DFT results

hexagonal CuCaP [P63/mmc, no. 194], (0001) plane strained biaxially by +1% by SevenNet-0 (machine-learned potential) → cell volume per atom 19 Å3/atom
rhombohedral NiCo3Mn [R3m, no. 160] by AM05 → calculated band gap 0.0 eV
Pd [Fm-3m] by PBEsol → unit-cell edge length a 3.881 angstrom, theoretical density 12.09 g/cm3, nearest-neighbor distance averaged over all atoms 2.744 angstrom, minimum Pd–neighbor distance d_min 2.744 angstrom [measured: a = 3.88 Å, density = 12 g/cm³ (cubic, 293 K)]
GaInPSb [R3m] by PBEsol (remark: without LO-TO splitting) → highest optical phonon frequency at Γ 330 cm⁻¹